DFT results

GGA-PBEsol gives a neutral Pd vacancy in PdFeCl4 (I-4) (24-atom cell, from the pure elements) a defect formation enthalpy ΔHf of 0.15 eV.
GGA-PBEsol predicts that La substituting for Y (LaY) in Y3AlO (Pm-3m, cubic) (1 out of 24) has a D(E) averaged from about 0.4 eV below to about 0.4 eV above EF of 0.542 states/eV per atom.
r²SCAN gives the (100) Cs2TlSb surface (Imm2, orthorhombic) (slab thickness = 9.2 Å) a surface energy per unit area of 0.22 J m⁻².
GGA-PBEsol predicts that a neutral Zr vacancy (site 2 of 2) in Zr3V2C5 (C2/m) (30-atom cell) has a D(E) averaged from about 0.4 eV below to about 0.4 eV above EF of 0.321 states/eV per atom.
r²SCAN predicts that Sc6ReO12 (R-3, rhombohedral) has an atomic volume of 11.3 Å³/atom.
DFT-LDA predicts that Mg substituting for Ag in Y5Rh2Ag (Fmmm) (1 in 4) (remark: doubtful: it includes the strain energy of another functional's geometry) has a substitution energy of 0.85 eV.
GGA-PBEsol gives a neutral Ra-on-Zr antisite in Ra2ZrSnO6 (Fm-3m) (40-atom cell) (remark: doubtful) a net magnetic moment of the simulation cell (spin only) of 0.249 Bohr magnetons and a highest spin moment of any atom of 0.032 Bohr magnetons.
GGA-PBEsol gives Zr substituting for Y (6-fold site) in YCo3Ga2 (P6/mmm) (1 in 6) a D(E) averaged from about 0.4 eV below to about 0.4 eV above EF of 1.033 states/eV per atom, a spin polarization ratio near the Fermi energy of -22.37 %, a net magnetic moment of the simulation cell (spin only) of 4.112 Bohr magnetons and a highest spin moment of any atom of 0.695 Bohr magnetons.
DFT-LDA predicts that Mn2GeO4 (Pbam) (remark: not the ground state) has a D(E) averaged from about 0.4 eV below to about 0.4 eV above EF of 0.223 states/eV per atom, a spin polarization ratio near the Fermi energy of 48.87 % and a highest spin moment of any atom of 4.351 Bohr magnetons.
HSE predicts that As substituting for Te (AsTe) (site 3 of 6) in MgCd2Zn3Te6 (Pmm2, orthorhombic) (1 out of 12) (remark: doubtful) has a net magnetic moment of the simulation cell (spin only) of 0.000 Bohr magnetons and a highest spin moment of any atom of 0.000 Bohr magnetons.
r²SCAN predicts that VHf3NbC5 (Imm2, orthorhombic) has an atomic volume of 11.5 Å³/atom.
GGA-PBEsol gives Ag4In4Te7Se (P1) an E_f of -0.20 eV per atom.